When Mg2ZnBN3 [R3m] is calculated with r2SCAN+rVV10, the E_f is -0.88 eV atom⁻¹.